First-principles data

Ir2Co3Ni3 in Pmm2, 1 + 1 superlattice by r²SCAN+rVV10 -> mean density of states in a window of roughly ±0.4 eV centred on E_F 0.878 states/eV per atom, spin polarization near the Fermi level -44.36 %, largest single-site spin moment (m_max) 2.053 μB
Mo3Rh in Pm-3n by rMS-RPBEl -> mean density of states in a window of roughly ±0.4 eV centred on E_F 1.155 states/eV per atom
Mg2CoZn3 in R-3m by HSE06 -> mean density of states in a window of roughly ±0.4 eV centred on E_F 0.378 states/eV per atom
TiNi2Al2 in R3m by GGA-PBEsol -> mean density of states in a window of roughly ±0.4 eV centred on E_F 0.778 states/eV per atom